Computed values

Mg2Zn2Ga (Immm) by DFT (r2SCAN) => D(EF) 0.24 per eV per atom
CeFeRhSi2 (I-4m2) by DFT (r2SCAN) => D(EF) 0.67 per eV per atom
Ni6AlB3 (No. 36) by DFT (r2SCAN) => D(EF) 0.41 per eV per atom
Mg3Ir4Ga4 (No. 71) by DFT (r2SCAN) => D(EF) 0.33 per eV per atom
TaNi15Sb4 (No. 123) by DFT (r2SCAN) => D(EF) 0.68 per eV per atom
Zr6RhSe2 (No. 189) by DFT (r2SCAN) => D(EF) 0.55 per eV per atom
Ag3SnTe3 (No. 148) by r²SCAN+rVV10 => D(EF) 0.25 per eV per atom
MgFeRh4Al2 (P4/mmm) by DFT (r2SCAN) => D(EF) 0.16 per eV per atom
Ca3Pd7Ag2 (No. 166) by DFT (r2SCAN) => D(EF) 0.36 per eV per atom
LuZn2 (No. 74) by DFT (r2SCAN) => D(EF) 0.44 per eV per atom
ZnIn4Ga3 (No. 12) by DFT (r2SCAN) => D(EF) 0.38 per eV per atom
La3AgGa2 (P4/mmm) by DFT (r2SCAN) => D(EF) 0.77 per eV per atom
Ta2MnFe5B2 (P4/mbm) by DFT (r2SCAN) => D(EF) 0.60 per eV per atom
Er10Ru10C19 (Cm) by DFT (r2SCAN) => D(EF) 0.34 per eV per atom
Zr2IrGa3 (No. 8) by DFT (r2SCAN) => D(EF) 0.54 per eV per atom
Sc2NbGe2 (No. 127) by DFT (r2SCAN) => D(EF) 0.34 per eV per atom
Ti5AlSb2 (No. 140) by DFT (r2SCAN) => D(EF) 0.69 per eV per atom
La4Y3ScTe8 (R-3m) by r²SCAN+rVV10 => D(EF) 0.63 per eV per atom
Ti2RhCu (P4/mmm) by DFT (r2SCAN) => D(EF) 0.64 per eV per atom
Y8Cu (No. 189) by DFT (r2SCAN) => D(EF) 0.51 per eV per atom
PtBi2 (Pbca) by r²SCAN+rVV10 => D(EF) 0.23 per eV per atom
DyAgGe (No. 189) by DFT (r2SCAN) => D(EF) 0.099 per eV per atom
Ca7Mg (No. 139) by DFT (r2SCAN) => D(EF) 1.08 per eV per atom
Pd5SbP (P4/mmm) by DFT (r2SCAN) => D(EF) 0.60 per eV per atom